When orthorhombic Sr3NiCu2(0 4 1) surface [Cmcm, No. 63] (spin polarisation off) is calculated with r²SCAN, the vacuum work function is 2.45 eV.

When the (111) surface of Co3GaB [Pm-3m] is calculated with r²SCAN, the vacuum work function is 4.95 eV.

When hexagonal NaHf3N4(0001) surface [P63/mmc, No. 194] is calculated with r²SCAN, the vacuum work function is 2.20 eV.

We ran r²SCAN on the (100) surface of Y4RhSe3 [Cmcm] and found that its vacuum work function is 3.41 eV.

We ran r²SCAN on trigonal SnGe2(01-11) surface [P-3m1, No. 164] and found that its vacuum work function is 4.50 eV.

We ran r²SCAN on cubic Ti2IrBe(3 3 1) surface [Fm-3m, No. 225] and found that its vacuum work function is 3.83 eV.

We ran r²SCAN on tetragonal Zr3P(1 0 1) surface [P42/n, No. 86] and found that its vacuum work function is 3.46 eV.

When the (010) surface of LaReBeB3 [Cmmm] is calculated with r²SCAN, the vacuum work function is 2.27 eV.

We ran r²SCAN on the (0001) surface of CdIn2N2 [P63/mmc] and found that its vacuum work function is 3.68 eV.

We ran r2SCAN+rVV10 on tetragonal BaInGeF(1 0 1) surface [P4/nmm, No. 129] and found that its vacuum work function is 3.80 eV.

We ran r²SCAN on monoclinic Lu2PtGe6(0 0 1) surface [C2/m, No. 12] and found that its vacuum work function is 4.77 eV.

When orthorhombic PdPt5(1 3 0) surface [Cmmm, No. 65] is calculated with r²SCAN, the vacuum work function is 5.30 eV.

We ran r2SCAN+rVV10 on trigonal Ni12GaTe20Br3(0001) surface [P-3m1, No. 164] (spin polarisation off) and found that its vacuum work function is 5.93 eV.

When triclinic Y5V2O12(1 0 -1) surface [P-1, No. 2] is calculated with r2SCAN+U, the vacuum work function is 4.11 eV.

We ran r²SCAN on rhombohedral PmAl3(02-21) surface [R-3m, No. 166] and found that its vacuum work function is 3.81 eV.

We ran r²SCAN on the (013) surface of Ru2Si [Pnma] and found that its vacuum work function is 4.82 eV.

We ran r²SCAN on tetragonal NiPd2Ag2Al2(0 0 1) surface [I4/mmm, No. 139] (spin polarisation off) and found that its vacuum work function is 4.15 eV.

When monoclinic NiCu10ZnGe4(0 0 1) surface [P21/m, No. 11] (spin polarisation off) is calculated with r²SCAN, the vacuum work function is 4.42 eV.

When tetragonal ScPt5Ge(1 1 8) surface [I4/mmm, No. 139] is calculated with r²SCAN, the vacuum work function is 5.04 eV.

We ran r²SCAN on monoclinic Ta4W4CuCd(0 0 1) surface [C2/m, No. 12] and found that its vacuum work function is 4.24 eV.

When tetragonal AcCu2Si2(1 0 3) surface [I4/mmm, No. 139] is calculated with r²SCAN, the vacuum work function is 3.65 eV.

When orthorhombic Rb6Cu3MnTa2Se4S8(0 0 1) surface [Fddd, No. 70] is calculated with r²SCAN, the vacuum work function is 3.68 eV.

When the (110) surface of Mn2FeGe [F-43m] is calculated with r²SCAN, the vacuum work function is 4.45 eV.

When the (02-21) surface of Zr2CrAl3 [R-3m] is calculated with r²SCAN, the vacuum work function is 3.81 eV.

We ran r²SCAN on hexagonal CaNi2Zn3(30-31) surface [P6/mmm, No. 191] (spin polarisation off) and found that its vacuum work function is 3.65 eV.

When tetragonal ScW2Mo(0 0 1) surface [P4/nmm, No. 129] is calculated with PBEsol, the vacuum work function is 2.95 eV.

When the (11-20) surface of PdPtIn2 [P-3m1] is calculated with r²SCAN, the vacuum work function is 4.28 eV.

We ran r2SCAN+rVV10 on the (20-21) surface of Ba2CuSi3 [P6/mmm] and found that its vacuum work function is 3.01 eV.

We ran r²SCAN on hexagonal AcGe3(10-11) surface [P63/mmc, No. 194] and found that its vacuum work function is 3.86 eV.

When tetragonal FePd3(1 0 3) surface [P4/mmm, No. 123] is calculated with r²SCAN, the vacuum work function is 4.76 eV.

We ran PBEsol on hexagonal Zr3Mo2Ga3B(11-20) surface [P63/mcm, No. 193] and found that its vacuum work function is 4.19 eV.

We ran r2SCAN+rVV10 on monoclinic NiIrGe2(0 1 1) surface [P21/m, No. 11] (spin polarisation off) and found that its vacuum work function is 4.71 eV.